Calculations on the reaction hexyne → C6H9* + H* (by C-H scission, on the surface's metal atoms; hexyne = 3-hexyne) on pristine (100) surface of TiN (1.16 nm² cell, gas at 10 Pa) with transition-state theory on optB88-vdW//r²SCAN+rVV10 (remark: r2SCAN+rVV10 missed its lab check on sticking probabilities) yield an activation energy of the reaction from the adsorbed state, from the local Arrhenius slope at 250 °C of 1.08 eV, a log10(k/s⁻¹) from the adsorbed state at 250 °C of 3.1, a log10 of the backward rate constant (s⁻¹) at 250 °C of 4.0 and a log10 of the reaction probability at 250 °C of -6.0.
With transition-state theory on r²SCAN+rVV10, we obtain for the reaction O-H* + Si2Cl6 → O-Si(SiCl3)Cl2* + HCl on methylated a-SiO2 (SiOCH model) with 2.8 Si-CH3 and 1.4 OH per nm² (1.45 nm² cell, gas at 10 Pa) (remark: this method missed its lab check on sticking probabilities; one patch of a glass that a learned potential made; the slab may have a lower form) an activation energy of the reaction from the adsorbed state, from the local Arrhenius slope at 250 °C of 0.77 eV, a log10(ν / s⁻¹) of the reaction out of the adsorbed state at 250 °C of 11.0, a log10(k/s⁻¹) from the adsorbed state at 250 °C of 3.6, a log10 of the backward rate constant (s⁻¹) at 250 °C of 0.9 and a log10 of the reaction probability at 250 °C of -9.2.
Calculations on the reaction MoO2Cl2 → MoOCl2* + O* at a full inhibitor layer of 3-hexyne (bound by hexyne → C6H9* + H*; 2.6 per nm²) on bare C54-TiSi2(001) (1.57 nm² cell, gas at 10 Pa) with transition-state theory on rev-vdW-DF2//r²SCAN+rVV10 (remark: not checked against measurements; from a constrained structure, not a true saddle; its electronic state is in doubt; the slab has a lower form; with estimated vibrations) yield an activation energy of the reaction from the adsorbed state, from the local Arrhenius slope at 400 °C of 1.01 eV, a log10(k/s⁻¹) from the adsorbed state at 400 °C of 5.7, a log10 of the backward rate constant (s⁻¹) at 400 °C of 11.6 and a log10 of the forward turnover frequency in s⁻¹ at 400 °C, neglecting the reverse reaction of 4.1.
With transition-state theory on ωB97M-V//r²SCAN+rVV10, we obtain for the reaction C3H7Cl2Si* + H2O → C3H8Cl2OSi + H* at a full inhibitor layer of trichloro(propyl)silane (bound by Si(nPr)Cl3 + H* → SiC3H7Cl2* + HCl; 2.6 per nm²) on amorphous Si3N4 with 4.3 NH2 and 4.3 NH per nm² (1.16 nm² cell, gas at 10 Pa) (remark: r2SCAN+rVV10 missed its lab check on layers' densities and losses; a higher saddle may lie on the way; its edge-sharing tetrahedra may be unusually reactive; one patch of a glass that a learned potential made; the slab has a lower form) an activation energy of the reaction from the adsorbed state, from the local Arrhenius slope at 250 °C of 1.18 eV, a log10(k/s⁻¹) from the adsorbed state at 250 °C of -0.2, a log10 of the backward rate constant (s⁻¹) at 250 °C of -1.5 and a log10 of the reaction probability at 250 °C of -12.8.
With transition-state theory on r²SCAN+rVV10, we obtain for the reaction [C4H9S]* + HfCp(NMe2)3 → NMe2* + [C4H9S]Hf(C5H5)(NMe2)2 (HfCp(NMe2)3 = (cyclopentadienyl)tris(dimethylamido)hafnium) at a full inhibitor layer of butanethiol (bound by BuSH + OH* → C4H9S* + H2O; 3.3 per nm²) on amorphous HfO2 surface with an OH density of 6.7 nm⁻² (1.19 nm² cell, gas at 10 Pa) (remark: not checked against measurements; from a constrained structure, not a true saddle; one patch of a glass that a learned potential made; with estimated vibrations) an activation energy of the reaction from the adsorbed state, from the local Arrhenius slope at 250 °C of 1.38 eV, a log10(ν / s⁻¹) of the reaction out of the adsorbed state at 250 °C of 11.7, a log10(k/s⁻¹) from the adsorbed state at 250 °C of -1.6, a log10 of the backward rate constant (s⁻¹) at 250 °C of 3.9 and a log10 of the reaction probability at 250 °C of -13.6.
Calculations on the reaction O-H* + MoCl5 → O-MoCl4* + HCl at a full inhibitor layer of pyrrole (bound by pyrrole + OH* → C4H4N* + H2O; 2.7 per nm²), less one molecule per cell, on amorphous Al2O3 surface with an OH density of 7.2 nm⁻² (1.11 nm² cell, gas at 10 Pa) with transition-state theory on HSE06-D3(BJ)//r²SCAN+rVV10 (remark: not checked against measurements; an unconfirmed saddle; its electronic state is in doubt; one patch of a glass that a learned potential made; the slab has a lower form; with estimated vibrations) yield an activation energy of the reaction from the adsorbed state, from the local Arrhenius slope at 400 °C of 0.75 eV, a log10(k/s⁻¹) from the adsorbed state at 400 °C of 7.6 and a log10 of the backward rate constant (s⁻¹) at 400 °C of 11.7.
Calculations on the reaction HfCp(NMe2)3 → C11H22HfN3* + H* (by C-H scission; HfCp(NMe2)3 = (cyclopentadienyl)tris(dimethylamido)hafnium) at a full inhibitor layer of acetic acid (bound by AcOH → C2H3O2* + ½ H2; 7.4 per nm²), less one molecule per cell, on bare W(110) (1.48 nm² cell, gas at 10 Pa) with transition-state theory on rev-vdW-DF2//r²SCAN+rVV10 (remark: not checked against measurements; with estimated vibrations) yield an activation energy of the reaction from the adsorbed state, from the local Arrhenius slope at 250 °C of 2.37 eV, a log10(k/s⁻¹) from the adsorbed state at 250 °C of -14.7 and a log10 of the reaction probability at 250 °C of -30.8.
Calculations on the reaction O-H* + AlMe3 → O-AlMe2* + CH4 (AlMe3 = trimethylaluminium) on OH-covered Cu2O(100) (5.6 bridging OH per nm²), a model for native Cu oxide (1.43 nm² cell, gas at 10 Pa) with transition-state theory on optB88-vdW//r²SCAN+rVV10 (remark: r2SCAN+rVV10 missed its lab check on sticking probabilities) yield an activation energy of the reaction from the adsorbed state, from the local Arrhenius slope at 250 °C of 0.40 eV, a log10(k/s⁻¹) from the adsorbed state at 250 °C of 8.9, a log10 of the backward rate constant (s⁻¹) at 250 °C of -2.5 and a log10 of the reaction probability at 250 °C of 0.0.
With transition-state theory on r²SCAN+rVV10, we obtain for the reaction Si-H* + SiH3Me → Si-SiH2Me* + H2 (SiH3Me = methylsilane) on H-passivated Si(110) with a single H bonded to every outermost Si atom (1.25 nm² cell, gas at 10 Pa) (remark: this method missed its lab check on sticking probabilities; a lower path may exist) an activation energy of the reaction from the adsorbed state, from the local Arrhenius slope at 250 °C of 2.39 eV, a log10(ν / s⁻¹) of the reaction out of the adsorbed state at 250 °C of 11.8, a log10(k/s⁻¹) from the adsorbed state at 250 °C of -11.2, a log10 of the backward rate constant (s⁻¹) at 250 °C of -12.4 and a log10 of the reaction probability at 250 °C of -24.8.
Calculations on the reaction HfCp(NMe2)3 → C11H22HfN3* + H* (by C-H scission; HfCp(NMe2)3 = (cyclopentadienyl)tris(dimethylamido)hafnium) at a full inhibitor layer of diethyl sulfide (bound by Et2S → C2H5S* + C2H5*; 2.5 per nm²), less one molecule per cell, on clean Ru(0001) (1.57 nm² cell, gas at 10 Pa) with transition-state theory on rev-vdW-DF2//r²SCAN+rVV10 (remark: not checked against measurements; with estimated vibrations) yield an activation energy of the reaction from the adsorbed state, from the local Arrhenius slope at 250 °C of 0.75 eV, a log10(k/s⁻¹) from the adsorbed state at 250 °C of 5.9, a log10 of the backward rate constant (s⁻¹) at 250 °C of 6.3 and a log10 of the reaction probability at 250 °C of -2.7.
With transition-state theory on optB88-vdW//r²SCAN+rVV10, we obtain for the reaction Hf(NMe2)4 → Hf(NMe2)3* + NMe2* (Hf(NMe2)4 = tetrakis(dimethylamido)hafnium) at a full inhibitor layer of 1-octanethiol (bound by OctSH → C8H17S* + ½ H2; 6.1 per nm²) on bare Cu(111) (1.48 nm² cell, gas at 10 Pa) (remark: not checked against measurements; a structure isn't fully relaxed; a surface atom is drawn up, over an unknown barrier; from a constrained structure, not a true saddle; its electronic state is in doubt; with estimated vibrations) an activation energy of the reaction from the adsorbed state, from the local Arrhenius slope at 250 °C of 3.62 eV, a log10(k/s⁻¹) from the adsorbed state at 250 °C of -24.9 and a log10 of the reaction probability at 250 °C of -38.2.
With transition-state theory on r²SCAN+rVV10, we obtain for the reaction O-H* + Ru(acac)2(CO)2 → O-Ru(acac)(CO)2* + Hacac (Ru(acac)2(CO)2 = bis(acetylacetonato)dicarbonylruthenium) on amorphous MoO3 with 4.1 OH per nm² (a model of molybdenum's native oxide) (1.46 nm² cell, gas at 10 Pa) (remark: this method missed its lab check on sticking probabilities; an upper limit; from a constrained structure, not a true saddle; one patch of a glass that a learned potential made; with estimated vibrations) an activation energy of the reaction from the adsorbed state, from the local Arrhenius slope at 250 °C of 0.78 eV, a log10(ν / s⁻¹) of the reaction out of the adsorbed state at 250 °C of 11.1, a log10(k/s⁻¹) from the adsorbed state at 250 °C of 3.6 and a log10 of the reaction probability at 250 °C of -5.0.
With transition-state theory on optB88-vdW//r²SCAN+rVV10, we obtain for the reaction Ru(tmm)(CO)3 → Ru(tmm)(CO)2* + CO (Ru(tmm)(CO)3 = tricarbonyl(trimethylenemethane)ruthenium) at a full inhibitor layer of aniline (bound by aniline + OH* → C6H6N* + H2O; 3.8 per nm²), less one molecule per cell, on non-crystalline RuO2 skin on Ru(0001) carrying 3.8 OH groups per nm² (native oxide of ruthenium, modelled) (1.57 nm² cell, gas at 10 Pa) (remark: not checked against measurements; from a constrained structure, not a true saddle; its electronic state is in doubt; one patch of a glass that a learned potential made; the true top may be higher; with estimated vibrations) an activation energy of the reaction from the adsorbed state, from the local Arrhenius slope at 250 °C of 1.60 eV, a log10(k/s⁻¹) from the adsorbed state at 250 °C of -3.0 and a log10 of the reaction probability at 250 °C of -10.8.
With transition-state theory on optB88-vdW//r²SCAN+rVV10, we obtain for the reaction MoO2(acac)2 → C10H13MoO6* + H* (by C-H scission; MoO2(acac)2 = bis(acetylacetonato)dioxomolybdenum) at a full inhibitor layer of bis(dimethylamino)dimethylsilane (bound by SiMe2(NMe2)2 → SiC6H17N2* + ½ H2; 2.0 per nm²) on clean Mo(110) (1.54 nm² cell, gas at 10 Pa) (remark: not checked against measurements; the adsorbed precursor is ionized, so this holds only at about one per cell; the inhibitors move aside, over an unknown barrier; with estimated vibrations) an activation energy of the reaction from the adsorbed state, from the local Arrhenius slope at 250 °C of 0.81 eV and a log10(k/s⁻¹) from the adsorbed state at 250 °C of 1.6.
Calculations on the reaction O-H* + RuO4 → O-RuO3(OH)* on amorphous TiO2 surface with an OH density of 4.1 nm⁻² (1.46 nm² cell, gas at 10 Pa) with transition-state theory on optB88-vdW//r²SCAN+rVV10 (remark: r2SCAN+rVV10 missed its lab check on sticking probabilities; one patch of a glass that a learned potential made) yield an activation energy of the reaction from the adsorbed state, from the local Arrhenius slope at 250 °C of 1.10 eV, a log10(k/s⁻¹) from the adsorbed state at 250 °C of 0.8, a log10 of the backward rate constant (s⁻¹) at 250 °C of 9.4 and a log10 of the forward turnover frequency in s⁻¹ at 250 °C, neglecting the reverse reaction of -6.4.
With transition-state theory on rev-vdW-DF2//r²SCAN+rVV10, we obtain for the reaction O-H* + MoO2Cl2 → O-MoO2Cl* + HCl at a full inhibitor layer of bis(dimethylamino)dimethylsilane (bound by SiMe2(NMe2)2 + 2 H* → SiC4H13N* + C2H7N; 2.0 per nm²), less one molecule per cell, on amorphous WO3 surface bearing 4.1 OH groups per square nanometer, a model of the native oxide on W metal (1.46 nm² cell, gas at 10 Pa) (remark: not checked against measurements; from a constrained structure, not a true saddle; one patch of a glass that a learned potential made; with estimated vibrations) an activation energy of the reaction from the adsorbed state, from the local Arrhenius slope at 400 °C of 0.47 eV, a log10(k/s⁻¹) from the adsorbed state at 400 °C of 9.7, a log10 of the backward rate constant (s⁻¹) at 400 °C of 10.4 and a log10 of the reaction probability at 400 °C of -0.3.
With transition-state theory on optB88-vdW//r²SCAN+rVV10, we obtain for the reaction [C4H9O3P]H* + MoCl5 → [C4H9O3P]MoCl4* + HCl at a full inhibitor layer of butylphosphonic acid (bound by BuPO3H2 + OH* → PC4H10O3* + H2O; 4.7 per nm²) on amorphous Ta2O5 surface with an OH density of 4.7 nm⁻² (1.27 nm² cell, gas at 10 Pa) (remark: not checked against measurements; an unconfirmed saddle; one patch of a glass that a learned potential made; the slab has a lower form; with estimated vibrations) an activation energy of the reaction from the adsorbed state, from the local Arrhenius slope at 400 °C of 2.36 eV, a log10(k/s⁻¹) from the adsorbed state at 400 °C of -4.8 and a log10 of the reaction probability at 400 °C of -16.4.
Calculations on the reaction Hf(NMe2)4 → C8H23HfN4* + H* (by C-H scission; Hf(NMe2)4 = tetrakis(dimethylamido)hafnium) at a full inhibitor layer of acetylacetone (enol) (bound by Hacac → C5H7O2* + ½ H2; 2.7 per nm²) on clean Co(0001) (1.47 nm² cell, gas at 10 Pa) with transition-state theory on optB88-vdW//r²SCAN+rVV10 (remark: not checked against measurements; from a constrained structure, not a true saddle; the inhibitors move aside, over an unknown barrier; with estimated vibrations) yield an activation energy of the reaction from the adsorbed state, from the local Arrhenius slope at 250 °C of 1.37 eV, a log10(k/s⁻¹) from the adsorbed state at 250 °C of -3.3 and a log10 of the reaction probability at 250 °C of -14.8.
With transition-state theory on optB88-vdW//r²SCAN+rVV10, we obtain for the reaction HfCl4 → HfCl3* + Cl* on hexagonal-phase La2O3(0001) hydroxylated to 10.0 OH groups/nm² (1.20 nm² cell, gas at 10 Pa) (remark: r2SCAN+rVV10 missed its lab check on sticking probabilities; includes a rearrangement of the surface; other bonds change too; the slab has a lower form; the surface has many forms, and lower ones may exist) an activation energy of the reaction from the adsorbed state, from the local Arrhenius slope at 250 °C of 0.71 eV, a log10(k/s⁻¹) from the adsorbed state at 250 °C of 6.1 and a log10 of the forward turnover frequency in s⁻¹ at 250 °C, neglecting the reverse reaction of 4.1.